{"formula": "Ca₂Pd₆Si", "sg": "R3̄m", "case": "(0001) surface, film thickness 10.1 Å", "xc": "mBEEF", "workfunction [eV]": 4.47}
{"formula": "Ca₃SiO", "sg": "Imma", "case": "Ta_{Ca} (10-fold site), substituted fraction x = 1/18", "xc": "DFT (r2SCAN)", "substitution energy E_sub [eV]": 3.72}